DFT results

Pd2Pt5Ga (No. 55) / r2SCAN meta-GGA / V/N 15 Å³/atom